ZrTi₃N₄ (space group Pm3̄m); r2SCAN+rVV10, from the elastic constants; polycrystalline P-wave velocity VP: 9.50 km s⁻¹; vt (polycrystal): 5.61 km s⁻¹; θD from the elastic constants Cij: 850 K
rock-salt ZrN; r2SCAN, from the elastic constants; polycrystalline P-wave velocity VP: 8.08 km s⁻¹; vt (polycrystal): 4.65 km s⁻¹; θD from the elastic constants Cij: 666 K; vs experimental value: Debye temperature = 515 K (calorimetric)